LDA predicts that CrNiAs (No. 189) (+1.5% [11-20] uniaxial strain, lateral dimensions fixed) has a mean nearest-neighbor separation of 2.321 Å, a shortest bond length from Cr to its first coordination sphere of 2.435 Å and a maximum first-shell bond length around chromium of 3.103 Å.
PBEsol predicts that In4Sb3Bi (Pmm2) (+3% shear strain between [010] and [001]) has a mean nearest-neighbor separation of 2.830 Å, a shortest bond length from Sb to its first coordination sphere of 2.813 Å and a maximum first-shell bond length around antimony of 2.848 Å.
PBE predicts that Mg2Ag3Zn (No. 166) (using the Mg2Cu3Zn cell parameters) has a mean nearest-neighbor separation of 2.632 Å and a mean distance d_avg of the 6 nearest atoms from the Ag site of 2.511 Å.
r²SCAN predicts that K2AgSbBr6 (No. 225) (using the K2AgSbCl6 cell parameters) has a mean nearest-neighbor separation of 2.843 Å and a mean distance d_avg of the 2 nearest atoms from the Br site of 2.644 Å.
PBE predicts that a two-dimensional structure of ordered Sn0.5Ge0.5F4 has a mean nearest-neighbor separation of 1.852 Å, a height difference Δz between the highest and lowest atoms of 3.793 Å, a unit cell dimension a of 5.664 Å and a mean distance d_avg of the 6 nearest atoms from the Ge site of 1.852 Å.
PBE gives Hf2Co3Pt3B2 (No. 99) (using the Hf2Rh3Pt3B2 cell parameters) a mean nearest-neighbor separation of 2.227 Å and a mean distance between the Co site and its first-shell neighbors of 1.988 Å.
PBEsol predicts that TiNiSi2 (No. 123) (+2% equibiaxial strain in (001), other strain components zero) has a mean nearest-neighbor separation of 2.603 Å, a shortest bond length from Si to its first coordination sphere of 2.603 Å and a maximum first-shell bond length around silicon of 2.724 Å.
PBE gives a sheet of Bi2Sc2Se3TeS2 a mean nearest-neighbor separation of 2.724 Å, a height difference Δz between the highest and lowest atoms of 7.073 Å, a unit cell dimension a of 3.992 Å, a unit-cell parameter b of 7.006 Å and a mean distance d_avg of the 6 nearest atoms from the Sc site of 2.761 Å.
PBE predicts that K4P3 (Cmcm) (on the lattice of K4As3) has a mean nearest-neighbor separation of 2.901 Å and a mean distance between the P site and its first-shell neighbors of 2.203 Å.
PBE gives TaNb2C3 (P-3m1) (on the lattice of TaNb2N3) a mean nearest-neighbor separation of 2.202 Å and a mean distance d_avg of the 6 nearest atoms from the C site of 2.207 Å.
Measurements on CoO (Fm-3m) find a = 4.27 Å (fcc lattice). PBE predicts that cubic CoO (No. 225) (remark: not the ground state) has a mean nearest-neighbor separation of 2.122 Å, a unit cell dimension a of 4.243 Å and a mean distance d_avg of the 6 nearest atoms from the Co site of 2.122 Å.
PBEsol gives a two-dimensional structure of HfS2 (+1.5% in-plane uniaxial strain perpendicular to the shortest lattice vector) a mean nearest-neighbor separation of 2.534 Å, a height difference Δz between the highest and lowest atoms of 2.880 Å, a shortest bond length from Hf to its first coordination sphere of 2.534 Å, a maximum first-shell bond length around hafnium of 2.546 Å and an in-plane lateral strain of -0.259 %.